First-principles data

Cu(111) (bare) versus SiOCH, represented by methylated amorphous SiO2 with 2.8 Si–CH3 and 1.4 OH per nm², initial uptake of bis(ethylcyclopentadienyl)ruthenium after the inhibitor CF3COOH (100 Pa; a layer with a one-molecule gap in each cell wherever it stays), precursor at 10 Pa by transition-state theory on r²SCAN+rVV10 (no better than guessing on published processes) (remark: this method missed its lab check on sticking probabilities; first steps on ideal surfaces, not a film's selectivity; one patch of a glass that a learned potential made; the limits are for a further step that takes 1 s or no time; the slab may have a lower form; this approach missed its lab check on selectivity; uptake on Cu(111) is rough; uptake on SiOCH may be too high) → log10 uptake-rate ratio, Cu(111) over SiOCH, at 150 °C (lower bound) 10.1, upper limit of the log10 uptake-rate ratio Cu(111)/SiOCH at 150 °C 14.1